{"compound": "amorphous SiO₂ with 4.1 OH/nm²", "system": "reaction O-[C3H9Si]* + MoOF4 → O-MoOF3* + [C3H9Si]F at a full inhibitor layer of (dimethylamino)trimethylsilane (bound by SiMe3(NMe2) + H* → SiC3H9* + C2H7N; 2.8 per nm²), 1.45 nm² supercell, gas pressure 10 Pa", "method": "transition-state theory on HSE06-D3(BJ)//r2SCAN+rVV10", "remark": "not checked against measurements; one patch of a glass that a learned potential made; the separated products may be too high; the slab has a lower form; with estimated vibrations", "Arrhenius activation energy of the gaseous product's desorption step, 400 °C [eV]": 0.81, "common logarithm of k_des in s⁻¹ for the volatile product at 400 °C": 12.9}
{"compound": "CuAl2", "space_group": "I4/mcm", "system": "Hf migration by the vacancy mechanism, on Al's site, paired with a vacancy of Al", "method": "PBEsol on r2SCAN geometries", "remark": "not checked against measurements", "vacancy–solute binding energy, positive for attraction [eV]": 1.11}
{"compound": "diamond cubic silicon", "space_group": "#227", "system": "Cu interstitial (Cuᵢ), defects of charge +1 at 1 × 10²⁰ cm⁻³, no scattering by free electrons or holes", "method": "r2SCAN + T-matrix and Boltzmann transport", "remark": "this method missed its lab check on dopants that give free carriers; rough, as an atom is too loosely held to be harmonic", "mode-averaged phonon-defect scattering rate at 1 THz with only the interatomic force constants (IFCs) perturbed [ns⁻¹]": 0.021, "mode-averaged phonon-defect scattering rate at 1.5 THz with only the interatomic force constants (IFCs) perturbed [ns⁻¹]": 0.12, "mode-averaged phonon-defect scattering rate at 2 THz with only the interatomic force constants (IFCs) perturbed [ns⁻¹]": 0.54, "mode-averaged phonon-defect scattering rate at 3 THz with only the interatomic force constants (IFCs) perturbed [ns⁻¹]": 21, "mode-averaged phonon-defect scattering rate at 4 THz with only the interatomic force constants (IFCs) perturbed [ns⁻¹]": 78, "mode-averaged phonon-defect scattering rate at 6 THz with only the interatomic force constants (IFCs) perturbed [ns⁻¹]": 23}
{"compound": "baddeleyite-type hafnium dioxide", "system": "Ru interstitial (Ruᵢ), μ_tot(q = +1) = 1 μB, μ_tot(q = 0) = 0 μB", "method": "HSE06", "remark": "such values missed their lab check", "emission FWHM at 0 K for electron capture in charge state +1 [eV]": 0.47}
{"compound": "Ru(0001)-(2×2) with 0.25 ML of O in hcp sites", "system": "Br atom (in Br2Si; bonded to Si, and to Ru of the surface) of reacted SiBr4 (split into Br2Si (on O and Ru) and 2 × Br (on Ru)), surface coverage 0.99 nm⁻²", "method": "r2SCAN ΔSCF on r2SCAN+rVV10 geometries", "remark": "not checked against measurements; other products may be lower", "Br 3d5/2 core-electron binding energy shift (ΔCEBE) relative to Br bound to Si in an isolated SiBr₄ molecule once the adsorbate-free substrate's work function is added [eV]": -2.45, "initial-state component of the Br 3d5/2 binding energy shift with respect to Br bound to Si in gaseous SiBr₄, vacuum-referenced by adding the adsorbate-free surface's work function [eV]": 0.18, "electronic relaxation part of the work-function-corrected bromine 3d5/2 XPS shift vs. Br attached to Si in SiBr₄ vapour (Φ of the adsorbate-free surface added) [eV]": -2.63}
{"compound": "AgLi₂Sn", "space_group": "#216", "system": "r2SCAN-relaxed structure", "method": "LAK", "ballistic conductance per unit area across the (001) plane [×10¹⁵ S/m²]": 0.611, "ballistic conductance per unit area across the (110) plane [×10¹⁵ S/m²]": 0.610, "ballistic conductance per unit area across the (111) plane [×10¹⁵ S/m²]": 0.626}
{"compound": "cassiterite (stannic oxide)", "system": "Ga-H pair (Ga_Sn–Hᵢ), lowest-energy configuration for each charge state", "method": "HSEsol", "remark": "not checked against measurements", "V_rel (q = +1, EF = VBM) [Å3]": -1.4, "V_rel (q = +1, EF = CBM) [Å3]": 7.2}
{"compound": "low-density a-InGaZnO₄ (ρ = 5.24 g/cm³)", "system": "In atom (neighbours O at 2.12, 2.14, 2.16, 2.18, 2.26 and 2.42 Å; nearest metal In at 3.16 Å; 4.45 Å from the defect) at an O vacancy (charge +1; the missing O was bonded to 1 In, 1 Ga and 1 Zn; nearest metals In at 1.8 Å, Zn at 2.1 Å, Ga at 2.8 Å, In at 3.0 Å and Ga at 3.3 Å)", "method": "HSE06 on r2SCAN geometries", "remark": "not checked against measurements; a learned potential made the glass; this method's Ga and In couplings were 30 to 70% too small in two measured radicals; the isotropic part lacks core polarization; this form is never the stable one in HSE06", "A_iso(¹¹⁵In) [MHz]": 74.3, "A_min(¹¹⁵In) (hyperfine principal value of smallest magnitude) [MHz]": 73.3, "principal hyperfine parameter Aii of ¹¹⁵In (second largest in magnitude) [MHz]": 73.7, "principal hyperfine parameter Aii of ¹¹⁵In (largest in magnitude) [MHz]": 76.0}
{"compound": "Al(acetylacetonato)(CH₃)₂ on a (111)-oriented Rh substrate", "system": "acac: acetylacetonate", "method": "r2SCAN+rVV10//rev-vdW-DF2", "remark": "the same calculation in rev-vdW-DF2 missed its lab check; a bond is so stretched that an adsorbate may be little more than its pieces; some starts fell apart, so it may be short-lived; the slab's lower magnetic state isn't used", "binding energy to the surface (negative if bound) [eV]": -2.80, "formation energy relative to Al(s), CH₄(g), H₂O(g) and H₂(g) [eV]": 2.58}
{"compound": "interstitial C in a stack of amorphous SiO₂ between Mo(110) electrodes with 1.8 more O per nm²", "system": "outer atomic plane of the electrode at interface 1, 8.9·10¹³ per square centimeter", "method": "r2SCAN", "remark": "one site in one model; includes a wider rearrangement of the stack; only its sign was checked against measurements", "electron barrier shift (positive for an increase in effective work function) [eV]": -0.10}
{"compound": "gaseous tetrakis(ethylmethylamido)titanium (Ti(NEtMe)4)", "system": "N atom (bonded to 2 C and Ti; one of 4 alike), isolated molecule", "method": "r2SCAN+rVV10", "interatomic distance between bonded N and C atoms [angstrom]": 1.45, "interatomic distance between bonded N and Ti atoms [angstrom]": 1.91}
{"compound": "adlayer of atomic O on Si-terminated MnP-type RhSi(011) (axes b < a < c)", "system": "supercell area of 1.58 nm²", "method": "RPBE//rev-vdW-DF2", "remark": "not checked against measurements; the surface itself rearranges; lies above a mixture of thinner and denser layers in rev-vdW-DF2; may be far too high, as forms that rebuild the surface were set aside", "E_f per adsorbate at 13.3 nm⁻² (average, referenced to O₂(g)) [eV]": -1.99}